[DFT (PBEsol)] cubic RbMnF₃, biaxial ε∥ = +2%, (001) plane: electron effective mass = 0.47 mₑ
[DFT (PBEsol)] marcasite RuP₂, +3% strain along [100], no Poisson relaxation: electron effective mass = 0.62 mₑ
[PBEsol+D3] ordered Sn₀.₅Si₀.₅O₂ in P2, no. 3: electron effective mass = 0.46 mₑ
[DFT (PBE)] WMoO6 in Cmm2, +3% uniaxial strain along [001], other dimensions held (remark: doubtful): electron effective mass = 0.41 mₑ
[DFT (PBE)] CSiO4 in P21: electron effective mass = 1.05 mₑ
[r2SCAN meta-GGA] ordered Zn₀.₅Cd₀.₅WO₄ in P2, no. 3, uniaxially strained by +1.6% along [100]: electron effective mass = 1.93 mₑ
[GLLB-SC] NaInGeS₄ in P6₃, no. 173, pressurized to 8 GPa: electron effective mass = 0.20 mₑ
[DFT (PBEsol)] Ga₅AlP₃As₃ in Cm, no. 8, uniaxially strained by -1% along [100]: electron effective mass = 0.11 mₑ